First-principles data

C₄H₉PO₄Se in Pc, no. 7, pressurized to 2 GPa / r2SCAN+D3(BJ) / volume per atom: 9.8 Å^3/atom
Ta₃Nb₇ intermetallic in C2/m, no. 12, +0.5% (010) biaxial strain / DFT-HSE06 / density of states within about 0.2 eV of the Fermi energy: 1.163 states/eV per atom
FeZn₆Ga₆ intermetallic in C2/m, no. 12 / DFT (LDA) (remark: doubtful: it includes the strain energy of another functional's geometry) / enthalpy of formation: 0.01 eV per atom
Mo₂CrPdN (molybdenum chromium palladium nitride) in P4/mmm, no. 123 / HSE12s (remark: doubtful) / maximum atom-resolved spin moment: 3.161 μ_B
Ti₃Pt₃GeSi₂ in Imm2, no. 44 / TPSS / median photon energy hν for optical transitions: 2.930 eV
Cd₄HgZnTe₆ (cadmium mercury zinc telluride) in P3m1, no. 156, uniaxial strain ε = +3% along [0001] / Stillinger-Weber (force field) / elastic strain energy: 5.161 meV atom⁻¹ / uniaxial normal stress (compression negative): 1.700 GPa
Zr₃AlP (zirconium aluminum phosphide) in Cmcm, no. 63 / optB86b-vdW / density of states within about 0.2 eV of the Fermi energy: 0.761 states/eV per atom
Pb₅Se₆ (lead selenide) in R3̄m, no. 166 / vdW-DF2 / enthalpy of formation: -0.50 eV per atom